Computed values

formula & system & functional & remark & result \\
\hline
HfCp(NMe2)3 adsorbed on hydroxylated hexagonal La2O3(0001), with 10.0 OH per nm² & coverage 0.83 per nm², intact & RPBE-D3//r2SCAN+rVV10 & not checked against measurements; one of several forms of this termination; the surface is metastable, as it has a lower form & electronic adsorption energy ΔE$_{ads}$, exothermic negative -1.23 eV \\
one Ag atom on free-standing monolayer 1H-WSe2 with two neighbouring empty Se columns & - & rev-vdW-DF2 on r2SCAN+rVV10 geometries & not checked against measurements & through-sheet diffusion barrier from where the atom lands 2.10 eV \\
hydroxylated ($\bar{1}$11) face of monoclinic-phase HfO$_{2}$ bearing 2.3 terminal and 2.3 bridging OH groups per square nanometer & Ru atom (bonded to 7 C) of intact adsorbed tricarbonyl(1,3-cyclohexadiene)ruthenium, areal coverage of 0.76 per square nanometer & PBEsol ΔSCF on r2SCAN+rVV10 geometries & its lab check passed, but had no case like this; its calibration, in a metal, may not carry over; less sure for a transition metal in a compound & Ru 3d5/2 BE (vs. E$_{vac}$ of the adsorbate-free surface, one-point calibration to experiment) 286.99 eV \\
β-trisilicon tetranitride & silicon vacancy (V$_{\mathrm{Si}}$), charge -3, spin 1/2, about Cs symmetry, nucleus: N with 2 Si at 1.65 to 1.66 Å, with the most spin & PBEsol on HSE06 geometries & - & ¹⁴N Fermi contact hyperfine constant 17.4 MHz; b(¹⁴N) in A∥ = a + 2b 29.6 MHz; ¹⁴N NQCC 3.94 MHz; Voronoi spin population of the atom 0.607 electrons \\
HNEtMe adsorbed on bare Ge(100), with buckled dimers (p(2×2)) & molecular adsorbate, areal density 0.78 nm⁻² & r2SCAN+rVV10 & - & distortion energy of the surface on adsorption 0.14 eV; deformation energy of the adsorbate 0.11 eV; E$_{int}$ between the deformed adsorbate and surface -1.91 eV; nonlocal dispersion component of E$_{ads}$ -0.32 eV \\
h-BN monolayer, free-standing, with a 21.8° tilt grain boundary of 5- and 7-membered rings with like-atom B-B bonds, and one Ga atom & - & RPBE on r2SCAN+rVV10 geometries & the same calculation in r2SCAN+rVV10 missed its lab check & binding energy at the most stable site, relative to the free atom (positive = bound) 0.61 eV; energy at the top of the pass-through barrier, relative to the atom far from the sheet 3.98 eV; most favourable site energy, adatom on the perfect sheet taken as zero -0.69 eV; saddle-point energy for permeation through the sheet, relative to an adatom on the pristine sheet 3.91 eV \\
reaction Co(acac)3* + H* → Co(acac)2* + Hacac* on Si-terminated CoSi2(111) & Hacac: acetylacetone (enol), acac: acetylacetonate & harmonic transition-state theory on rev-vdW-DF2 & this method missed its lab check on barriers; the path may rise further; only an estimate, as no saddle converged & lg(k$_{f}$/s⁻¹) at 200 °C, site-normalised, unit coverages 4.6; lg(k$_{f}$/s⁻¹) at 300 °C, site-normalised, unit coverages 6.3; lg(k$_{f}$/s⁻¹) at 400 °C, site-normalised, unit coverages 7.5; common logarithm of the rate constant of the back reaction in s⁻¹ per site, at 300 °C and unit coverages 0.6 \\
Al$_{2}$SiO$_{5}$/GaN(0001) & O atom (bonded to 2 Si at 1.62 to 1.64 Å with an angle of 145°; 1.1 Å into the amorphous Al2SiO5 from the interface at the N face (000-1) of GaN) in a stack & HSE06 ΔSCF & atoms' shifts narrowly missed their lab check; one small model of the interface & O 1s chemical shift from the average binding energy in the bulk-like region of the amorphous Al$_{2}$SiO$_{5}$ 0.00 eV \\
amorphous phase of In-Ga-Zn-O with 2:2:1 cation stoichiometry & Zn atom (bonded to 4 O at 1.91 to 2.06 Å), defect-free quenched configuration #5 & r²SCAN & such values missed their lab check; a learned potential made the glass & C_Q (e²qQ/h) of ⁶⁷Zn 14.9 MHz; asymmetry η$_{Q}$ of the quadrupole coupling tensor 0.46 \\
a Ga dangling bond (backed by two As and one O) near the interface of Al2O3 on cation-terminated In0.5Ga0.5As(001) & 0.4 Å into the In0.5Ga0.5As from interface 1, the upper cation-terminated (001) face of In0.5Ga0.5As against Al2O3 & r²SCAN & one site in one model; shallow levels aren't counted & charge state stable throughout the band gap of In$_{0.5}$Ga$_{0.5}$As 1 e \\
amorphous phase of In-Ga-Zn-O with 1:2:1 cation stoichiometry & O atom (bonded to 1 In, 1 Ga and 1 Zn; 2.75 Å from the defect) at interstitial H (charge -1; as H on metal; nearest metals Zn at 1.6 Å, Ga at 1.8 Å, In at 3.1 Å, Ga at 3.2 Å and Ga at 3.2 Å) & HSE06 on r2SCAN geometries & such values missed their lab check; a learned potential made the glass; usually not the lowest form at this charge & ¹⁷O QCC (C_Q) -4.37 MHz \\
orthorhombic antipolar HfO$_{2}$ (space group No. 61, Pbca) containing ytterbium on 6.25% of its cation sites and charge-balancing oxygen vacancies on 1.56% of its O sites & unstressed, disorder represented by a single Hf$_{30}$Yb$_{2}$O$_{63}$ quasirandom cell & r2SCAN+rVV10 & not checked against measurements & energy referenced to the polar Pca21 structure -15.1 meV per formula unit \\